DFT results

| Formula | Symmetry | Case | Theory | Result | observed |
|---|---|---|---|---|---|
| cubic perovskite lead titanate | - | under 5 GPa pressure | GGA-PBEsol | lattice parameter a 3.886 Å; density 8.576 g/cm^3; mean NN distance 2.104 Å; d_min(O–first shell) 1.943 Å; maximum first-shell O–neighbour separation r_max 1.943 Å; (V − V0)/V0 -2.436 % | PbTiO3 (P4mm) at ambient pressure: density = 7.9 g/cm³ (single crystal); PbTiO3 (cubic perovskite, Pm-3m) at ambient pressure: a = 3.96 Å |
| VSn2S3Se3 | P3m1 | -3% biaxial strain in the (0001) plane | PBE+D3(BJ) | lattice parameter a 3.508 Å; lattice constant c 17.91 Å; density 5.406 g/cm^3; mean NN distance 2.546 Å; d_min(S–first shell) 2.541 Å; maximum first-shell S–neighbour separation r_max 2.545 Å | - |
| Cd3S2Se | C2/m | biaxial ε∥ = -2.4%, (001) plane | GGA-PBEsol | lattice parameter a 16.48 Å; lattice parameter b 3.786 Å; lattice constant c 7.939 Å; density 6.593 g/cm^3; mean NN distance 2.637 Å; d_min(Se–first shell) 2.635 Å | - |
| MgPt | P213 | - | r2SCAN meta-GGA | lattice parameter a 5.040 Å; density 11.39 g/cm^3; mean NN distance 2.645 Å; shortest Pt–X distance (X any atom) 2.645 Å | a = 4.863 Å (FeSi type (B20)) |
| HgS2Zn | P3m1 | biaxial ε∥ = +1%, (11-20) plane | GGA-PBEsol | lattice parameter a 3.967 Å; lattice constant c 6.644 Å; density 6.115 g/cm^3; mean NN distance 2.386 Å; d_min(Zn–first shell) 2.321 Å; maximum first-shell Zn–neighbour separation r_max 2.397 Å | - |
| H2TiZr | Pmmm | biaxial ε∥ = -2%, (010) plane | GGA-PBE | lattice parameter a 3.007 Å; lattice parameter b 3.209 Å; lattice constant c 4.703 Å; density 5.162 g/cm^3; mean NN distance 1.911 Å; d_min(Ti–first shell) 1.872 Å | - |
| Co6MoTa | P4/mmm | under 10 GPa pressure | GGA-PBEsol | lattice parameter a 4.998 Å; lattice constant c 3.530 Å; density 11.87 g/cm^3; mean NN distance 2.471 Å; d_min(Mo–first shell) 2.473 Å; maximum first-shell Mo–neighbour separation r_max 2.499 Å | - |
| CaHgSTe | P4/mmm | under 1.5 GPa pressure | GGA-PBE | lattice parameter a 4.078 Å; lattice constant c 6.395 Å; density 6.250 g/cm^3; mean NN distance 2.884 Å; mean Ca-site bond distance (CN = 6) 2.988 Å | - |